crystal  system  functional  remark  quadrupole coupling C_Q of ¹⁷O [MHz]
amorphous In-Zn oxide (In:Zn = 1:2)  O atom (bonded to 3 In and 1 Zn; 2.74 Å from the defect) at an O vacancy (charge +2; the missing O was bonded to 3 In and 2 Zn; nearest metals Zn at 2.2 Å, In at 2.4 Å, In at 2.4 Å, Zn at 2.4 Å and In at 2.6 Å)  LAK on r2SCAN geometries  such values missed their lab check; a learned potential made the glass  1.40